Computed values

DFT-r2SCAN gives SrRuO3 (monostrontium ruthenate) (C2/c, #15) (remark: elastically unstable) a stiffness matrix element C46 of 1.7 GPa.
DFT-r2SCAN gives Rh2Zr4N (Fd-3m, #227) a real part of the dielectric constant at a wavelength of 633 nm of 0.01.
DFT-HSE06 predicts that the (123) surface of Tl2Fe3S4 (Ibam) (ending in 2 Fe over Fe, from the bulk band edges) has a surface EA of 3.3 eV.
DFT-HSE06 gives a substitutionally disordered alloy of Pb0.933Sn0.067Se (Fm-3m, #225) a calculated VBM–CBM gap of 0.6 eV.
r2SCAN+rVV10 gives ZnCdTe2 (R3m, #160) a Cd RMS displacement per axis at 0 K of 0.048 Å, a Zn RMS displacement per axis at 0 K of 0.052 Å and a Te RMS displacement per axis at 0 K of 0.042 Å.
DFT-r2SCAN predicts that Sr2RuH6 (Fm-3m) (at 300 K) has a median mean free path of heat-carrying phonons of 51 nm and a median lifetime of the phonons responsible for heat conduction of 18 ps.
DFT-r2SCAN predicts that the Mössbauer signal from 197Au nuclei in Sn2AuPd3 (Pmc2_1, #26) has a ΔE_Q(Au) of -0.63 mm/s, a main component V_zz of the EFG tensor at Au of -5.67 ×10²¹ V/m² and a quadrupole asymmetry parameter for gold of 0.49.
r2SCAN with HSE06 band edges gives a native O interstitial in MgSb2O4 (P4_2/mbc, #135) (in the growth regime where the defect forms most readily) a formation energy in the +2 charge state with the Fermi level at the valence band maximum of 0.08 eV.
GW (G₀W₀@r2SCAN) predicts that tetragonal lanthanum oxide fluoride has a calculated VBM–CBM gap of 7.1 eV.
r2SCAN+rVV10 with HSE06 band edges gives the I-42d AgGaTe2(110)/R3m GeTe(11-20) heterojunction (remark: this method missed its lab check) a valence band lineup (AgGaTe2 measured from GeTe) of -0.57 eV and a conduction band lineup (AgGaTe2 measured from GeTe) of -0.12 eV.
DFT-r2SCAN gives BaRhIrAs2 (I-4m2) a main component V_zz of the EFG tensor at Rh of -0.10 ×10²¹ V/m².
DFT-r2SCAN gives the Mössbauer signal from 197Au nuclei in Zn2Au2Pd3 (R-3m, #166) a ΔE_Q(Au) of -0.82 mm/s, a main component V_zz of the EFG tensor at Au of -7.77 ×10²¹ V/m² and a quadrupole asymmetry parameter for gold of 0.01.
r2SCAN+SOC gives Ta3S2 (Aem2, #39) (remark: The undoped crystal's own electrons and holes change the coefficient by 10 μV/K or more up to 10²⁰ per cm³ at 300 K, up to 10²⁰ at 600 K and up to 10²¹ at 900 K, and the second set's often at heavier doping and lower temperature too. Those values hang on the overlap, and on giving electrons and holes the same relaxation time. r2SCAN can close a real gap) an intrinsic Seebeck coefficient along the a axis at 300 K of -25 uV/K and an intrinsic Seebeck coefficient along the a axis at 600 K of -27 uV/K.
r2SCAN+rVV10 gives the R3m BaTiO3(11-20)/I4_1/amd NbBO4(100) interface a dipole potential step across the interface of -1.91 eV.
DFT-r2SCAN predicts that the 193Ir Mössbauer spectrum of CaIrN (P42/mmc) has a ΔE_Q(Ir) of -8.88 mm/s, a main component V_zz of the EFG tensor at Ir of -57.5 ×10²¹ V/m² and a quadrupole asymmetry parameter for iridium of 0.10.
r2SCAN+rVV10 predicts that Cd(0001) on a Pb-terminated tetragonal perovskite-structured PbTiO3(100) substrate has an equilibrium interfacial distance d_0 of 2.98 Å.
r2SCAN+rVV10 gives IrBr2Cl2 (P2/m) a N(E_F) with SOC of 0.41 per eV per atom.
DFT-r2SCAN gives the Mössbauer signal from 197Au nuclei in AuIrLa3 (Pnma, #62) a ΔE_Q(Au) of -2.31 mm/s, a main component V_zz of the EFG tensor at Au of -20.6 ×10²¹ V/m² and a quadrupole asymmetry parameter for gold of 0.59.
DFT-r2SCAN predicts that Sc3Co (Cmcm) has an electron occupation of the 3d subshell per scandium atom of 1.9, an occupied Sc 3d band center relative to the Fermi level of -1.27 eV, an electron occupation of the 3d subshell per cobalt atom of 7.9 and an occupied Co 3d band center relative to the Fermi level of -1.89 eV.
DFT-r2SCAN predicts that the Mössbauer signal from 197Au nuclei in AuPdNb2 (P4/mmm, #123) has a ΔE_Q(Au) of -1.17 mm/s, a main component V_zz of the EFG tensor at Au of -11.0 ×10²¹ V/m² and a quadrupole asymmetry parameter for gold of 0.00.
r2SCAN shifted to the HSE06 gap predicts that AmPuRa2O6 (Fm-3m, #225) has a 589 nm refractive index of 1.34.
r2SCAN+SOC predicts that Ti2MnS6 (P-3m1, #164) has an orbital moment per Mn atom (M ∥ c) of 0.003 Bohr magnetons and a Mn orbital moment for magnetization along the a axis of 0.003 Bohr magnetons.
r2SCAN+SOC gives electrons in the conduction band of α-molybdenum(IV) telluride (remark: The undoped crystal's own electrons and holes change the coefficient by 10 μV/K or more up to 10¹⁹ per cm³ at 900 K, and the second set's often at heavier doping and lower temperature too. Those values hang on the gap, and on giving electrons and holes the same relaxation time. r2SCAN usually makes a gap too narrow. HSE06 gives these bands a gap of 1.15 eV) a max. power factor/τ (Seebeck magnitude ≥ 100 μV/K, T = 300 K) of 25 ×10¹⁰ W/(m K² s).
DFT-r2SCAN predicts that Au2YbSi2 (I4/mmm, #139) has a main component V_zz of the EFG tensor at Au of -8.68 ×10²¹ V/m², a quadrupole asymmetry parameter for gold of 0.00, a magnitude of C_Q(Au) of 115 MHz, a highest pure quadrupole resonance frequency of gold of 57.4 MHz and a main component V_zz of the EFG tensor at Si of -0.49 ×10²¹ V/m².
r2SCAN+rVV10 with HSE06 band edges gives Li incorporated on the Zn sublattice in In2ZnTeSe3 (P1, #1) (remark: further charges may be stable) an E_rel (e⁻ capture at q = 0) of 0.24 eV, an avg. phonon energy (e⁻ capture at q = 0) of 26 meV, a S (Huang–Rhys, lower bound) for e⁻ capture at q = 0 of 9.4, a classical CC-diagram barrier to nonradiative electron trapping by a defect of charge 0 of 1.52 eV, a luminescence band maximum for radiative capture of an electron by the defect with charge 0 of 1.21 eV and a PL FWHM (300 K, electron capture, initial charge 0) of 0.27 eV.
r2SCAN+SOC predicts that NiPtBi (P-3m1) has a magnetic anisotropy energy density of 1.93 MJ/m³ and an E_MAE of 0.71 meV per magnetic atom.
r2SCAN+rVV10 predicts that HgTbCsSe3 (Cmcm, #63) has a magnitude of C_Q(Hg) of 173 MHz and a highest pure quadrupole resonance frequency of mercury of 87.8 MHz.
DFT-r2SCAN gives PtFeSb4 (P2/m, #10) a main component V_zz of the EFG tensor at Pt of 12.8 ×10²¹ V/m² and a quadrupole asymmetry parameter for platinum of 0.46.
r2SCAN+SOC predicts that CrAsTe (Pca2_1, #29) has a magnetic anisotropy energy density of 0.057 MJ/m³ and an E_MAE of 0.023 meV per magnetic atom.
r2SCAN+SOC predicts that CrNaP2Se6 (C2, #5) has an orbital contribution to the Cr magnetic moment with spins oriented along [0.29 0 1] of -0.007 Bohr magnetons and a Cr orbital moment for magnetization along the b axis of 0.006 Bohr magnetons.
r2SCAN+SOC gives V2FeAl (I4/mmm) a magnetic anisotropy energy density of -0.29 MJ/m³ and an E_MAE of -0.032 meV per magnetic atom.
DFT-r2SCAN gives the Mössbauer signal from 189Os nuclei in Os2GdGeSi (I4mm, #107) a Mössbauer quadrupole coupling of osmium of 11.78 mm/s, a main component V_zz of the EFG tensor at Os of 16.5 ×10²¹ V/m² and a quadrupole asymmetry parameter for osmium of 0.57.